{"compound": "FeV2S6 (iron vanadium sulfide)", "space_group": "C2/m", "method": "MS-PBEl", "remark": "doubtful", "density of states within about 0.2 eV of the Fermi level [states/eV per atom]": 0.314}